Simulation summary

metal-insulator-metal stack (amorphous Al2O3, TaN(001) electrodes), model's 16 O atoms bonded to four Al in the amorphous Al2O3 in a stack | PBEsol on r2SCAN geometries (remark: atoms' shifts narrowly missed their lab check; one small model of the interface; the stack has a lower, rebuilt form; the shift's zero is unsure by a few tenths of an eV) | mean initial-state ΔE_B(O 1s) relative to the mean E_B at 3–5.5 Å from the metal in amorphous Al2O3 0.29 eV | lowest initial-state O 1s chemical shift referenced to the mean peak position in amorphous Al2O3 between 3 and 5.5 Å from the metal -0.64 eV | highest O 1s binding energy shift in the initial-state approximation, relative to the average binding energy in amorphous Al2O3 at 3–5.5 Å from the metal 0.85 eV
(Be, Ge) co-doped layered hexagonal GaN with 16.7% Be and 16.7% Ge on the cation sites, layers held flat, zero stress, one Ga32Be8Ge8N48 special quasirandom structure (SQS) | r2SCAN+rVV10 | average AIM (Bader) charge of Ga 1.70 e | average AIM (Bader) charge of Be 1.74 e | average AIM (Bader) charge of Ge 2.09 e | average AIM (Bader) charge of N -1.77 e
Mo(PF3)4* → Mo(PF3)3* + PF3* on Si-terminated Mo5Si3(110) | harmonic transition-state theory on RPBE//rev-vdW-DF2 (remark: no saddle was found on the path) | base-10 logarithm of the forward reaction rate constant in s⁻¹ at 200 °C -0.3 | base-10 logarithm of the forward reaction rate constant in s⁻¹ at 300 °C 1.9 | base-10 logarithm of the forward reaction rate constant in s⁻¹ at 400 °C 3.5 | log10 of the reverse reaction rate per site in s⁻¹ at unit coverages and 300 °C -4.1
Pt at the Mo/TiN coincidence phase boundary, (110) plane of Mo against the Ti-terminated (111) plane of TiN, area per solute 0.98 nm², supercell with 14:13 surface cells, rotation angle 0.8°, in-plane strains in TiN of 0.2% and -2.7% | PBEsol (remark: the same calculation in r2SCAN missed its lab check; an idealized interface, with no sites tried inside the TiN) | free-surface minus interface segregation energy per solute atom (Rice-Wang, negative = embrittling), with the solute on the Mo fracture surface -0.22 eV
transition state of the gas-phase oxidative addition Ru(CH3)Cp(CO) + H2O → RuH(CH3)Cp(OH)(CO), S = 0 pathway | ωB97X-D3(BJ) | breaking oxygen–hydrogen bond distance 1.52 Å | Mayer bond order (MBO) of the O–H bond being broken 0.22 | length of the forming Ru–O bond 2.10 Å | Ru–O Mayer bond order (forming bond) 0.63 | length of the forming Ru–H bond 1.58 Å | Ru–H Mayer bond order (forming bond) 0.66
indium zinc oxide (amorphous, 2 In per 1 Zn), O atom (bonded to 3 In and 1 Zn at 1.98 to 2.30 Å) (the higher in coupling of 2 such), pristine, quenched model 6 | r2SCAN (remark: such values missed their lab check; a learned potential made the glass) | C_Q(¹⁷O) 2.03 MHz | electric-field-gradient (EFG) asymmetry η 0.80
diamond cubic silicon (Fd-3m, cubic), Te_Si–O_i, charge +1, spin 1/2, about Cs symmetry, nucleus: Si with 3 Si at 2.32 to 2.35 Å and 1 Te at 2.68 Å, with the most spin, mean of 2 alike | DD-PBE0 on HSE06 geometries (remark: probably depends on the cell's size) | spin density integrated over the atom's Voronoi cell 0.112 electrons
hafnium (Hf) (P6_3/mmc, hexagonal), C_i center, ground-state configuration, C adjacent to 6 Hf | r2SCAN | smallest ħω of the three localized C modes in a rigid host lattice 72 meV | second-lowest of the three local vibrational mode energies of C (host atoms fixed) 72 meV | highest of the three localised-mode energies of carbon (frozen host) 72 meV
β-phase Si3N4 (0001) surface with areal densities of 6.0 NH2/nm² and 6.0 NH/nm², band of the C-H stretch of CH bonded to two C (5 modes per cell) at the reacting site after the step N-H* + SiPh(OMe)3 → N-SiPh(OMe)2* + MeOH, computational cell 1.5 nm² in area | PBEsol (remark: the product may have lower forms) | average bond length for the stretching mode 1.097 Å
gallium zinc oxide (amorphous, 1 Ga per 1 Zn), O atom (bonded to 3 Zn; to 1 Ga and 2 Zn without the defect; 3.58 Å from the defect) at an O vacancy (charge +2; the missing O was bonded to 2 Ga and 1 Zn; nearest metals Zn at 1.6 Å, Ga at 2.2 Å, Ga at 2.6 Å, Zn at 3.2 Å and Ga at 3.3 Å) | HSE06 on r2SCAN geometries (remark: such values missed their lab check; a learned potential made the glass; includes a lasting rearrangement of the glass) | C_Q(¹⁷O) 4.98 MHz
Al transport along the coincidence interface of Cu(111) with Ru(0001), 13:12 coincidence cell, rotation angle 16.1°, Ru strained by -2.7% and -2.7% | PBEsol (remark: the same calculation in r2SCAN missed its lab check; an idealized interface) | segregation energy from the energetically most favorable site in bulk copper (negative if exothermic) -0.34 eV
Zr(NEtMe)4 adsorbed on bare rutile TiO2(110), molecular adsorption, coverage 0.65 nm⁻² | r2SCAN+rVV10 (remark: partly dissociated, with a bond stretched by over 18%; at best metastable, as a reacted form is lower in r2SCAN+rVV10; a bond of the surface opens) | energy cost of deforming the surface to its adsorbed geometry 1.76 eV | molecular deformation energy on adsorption 2.23 eV | adsorbate-surface interaction energy E_int at the adsorbed geometry -5.81 eV | nonlocal correlation contribution to the adsorption energy (dispersion) -1.12 eV